DFT results

r²SCAN predicts that a (100)-oriented surface of Ag$_4$Al$_5$ (I4/mmm, tetragonal) (t$_{film}$ = 17.1 Å) has a vacuum work function of 4.2 eV.